DFT results

## monoclinic Sb4Se3STe2 (Pm, #6)
PET-MAD-S 1.6+D3(BJ) (machine-learned potential) results
E_f: -0.2 eV/atom

## GaIn3SeS3, 2D sheet
GGA-PBEsol results
E_f: -0.5 eV/atom

## Sn2GeS2Se4 (Cm), sheet, 1 layer
PBE+D3(BJ) results
E_f: -0.2 eV/atom

## orthorhombic GaAlInSc2N5 (Imm2, #44)
DFT-LDA results
E_f: -1.5 eV/atom